Calculated properties

LDA gives indium gallium aluminum phosphide (InGa3Al2P6) (No. 156) a me* of 0.18 m₀.
HSE12s predicts that LaAuGa6 (P4/mmm) (at 10 GPa) has a lowest zone-centre optic mode frequency (negative when imaginary) of 43.31 cm-1.
sX-LDA gives Na2H2ClF3 (No. 6) (biaxially strained by +4.5% in the (001) plane) a calculated E_gap of 5.58 eV.
MACE-MPA-0 (machine-learned potential) gives cobalt platinum nickel nitride (CoPtNi2N) (No. 123) (remark: not the ground state) a cell volume per atom of 10.9 Å³/atom.
PBEsol predicts that sodium indium gallium oxide (Na3In2GaO6) (No. 162) (uniaxial strain ε = -2% along [0001]) has a total energy per atom referenced to zero strain of 3.289 meV per atom and a uniaxial tensile stress (negative in compression) of -4.450 GPa.
PBEsol predicts that MoSi2-type Ti2Pd (I4/mmm) has a room-temperature resistivity of 14.9 μΩ cm.
PBEsol gives CaAuN (P42/mmc) a cell volume per atom of 17.1 Å³/atom.
r2SCAN gives CsCl-type PdAl (biaxially strained by -1.2% in the (001) plane) (remark: doubtful: the k-mesh, or the interpolation on it, may be too coarse; without LO-TO splitting) a highest phonon wavenumber at q = 0 (without LO–TO splitting) of 243 cm-1.
PBEsol predicts that cadmium strontium sulfide (Cd2SrS3) (No. 71) has a polycrystalline transverse sound velocity of 2.415 km/s and a Debye characteristic temperature from elastic data of 287.3 K.
PBEsol+DMFT predicts that NbZr3 intermetallic (No. 25) has a largest screened d-shell local moment in the paramagnetic phase of 0.154 μ_B, a highest instantaneous on-site magnetic moment of the d electrons of 1.788 μ_B and a quasiparticle mass enhancement of 1.046.
N12 predicts that Mg2Hg3Se3Te2 (R3m) (+3% biaxial strain in the (0001) plane) has a total energy per atom referenced to zero strain of 11.96 meV per atom and a mean in-plane stress σ∥ (positive = tensile) of 2.086 GPa.
HISS predicts that Cs2GeCl5Br (No. 107) has a cell volume per atom of 32.0 Å³/atom.
PBEsol predicts that ordered PbZr0.5Ti0.5O3 (No. 8) (biaxially strained by -4.5% in the (010) plane) (remark: without LO-TO splitting) has a highest phonon wavenumber at q = 0 (without LO–TO splitting) of 831 cm-1.
vdW-DF-C09 predicts that indium aluminum nitride (In2AlN3) (No. 6) has a calculated E_gap of 0.54 eV.
HSE06 predicts that ZnAl2O4 spinel has a calculated E_gap of 5.99 eV.
PBEsol gives PtIn2 (I4/mcm) an intraband plasma frequency ωp (isotropic average) of 6.553 eV, a basal-plane Drude plasma energy ħω_p of 6.938 eV, an intraband plasma energy for polarisation parallel to the c axis of 5.705 eV, an orientation-averaged ρλ product of 11.18 10⁻¹⁶ Ω m², an in-plane ρλ product of 10.24 10⁻¹⁶ Ω m² and a ρ × λ parallel to the c axis of 13.66 10⁻¹⁶ Ω m².
r2SCAN gives Fr2PI4Br (I4mm) a cell volume per atom of 49.0 Å³/atom.
rVV10 predicts that V2TiS5Te (No. 156) has a lowest zone-centre optic mode frequency (negative when imaginary) of 18.38 cm-1.
HSE06 predicts that La4Pd2Zn2BC (No. 139) has an electronic DOS in a window of about ±0.2 eV centered on the Fermi energy of 0.471 states/eV per atom.
r2SCAN gives enargite Cu3AsS4 (biaxially strained by +0.5% in the (100) plane) a maximum distance from S to its first-shell neighbors of 2.306 Å and an ε⊥ (normal to the (100) plane) of -0.398 %.
HSE06 predicts that wurtzite MgTe (No. 186) (+1.5% biaxial (0001) strain at constant perpendicular cell length) has a lowest zone-centre optic mode frequency (negative when imaginary) of 43.51 cm-1.
PBEsol gives BaSrZrPdO6 (No. 216) a bulk modulus B0 of 170 GPa.
HISS predicts that Zr2Ti3Ir intermetallic (No. 166) has a cell volume per atom of 18.2 Å³/atom.
SevenNet-l3i5 (machine-learned potential) predicts that BaMg2As2O8 (No. 148) has a shear modulus (VRH average) of 40.54 GPa, an aggregate Young's modulus Y (VRH) of 99.07 GPa, a stiffness matrix element C11 of 164.4 GPa, a stiffness matrix element C12 of 56.66 GPa, a stiffness matrix element C13 of 31.15 GPa and a stiffness matrix element C33 of 55.14 GPa.